Calculated properties

Formula  Symmetry  System  Functional  Remark  Highest Γ-point phonon frequency [cm^-1]
InGa3P3Sb  P3m1  +1.6% biaxial strain in the (11-20) plane, other dimensions held  PBEsol  without LO-TO splitting  345
Rb2WOCl5  I4mm  -  r²SCAN  without LO-TO splitting  970